When La4PdPt3Si4 [P1] (C2-type ordering) is calculated with r²SCAN, the volume is 22.3 Å3/atom.
We ran GGA-PBEsol on LaY2Co2B2C3 [I4/mmm] and found that its volume is 13.1 Å3/atom.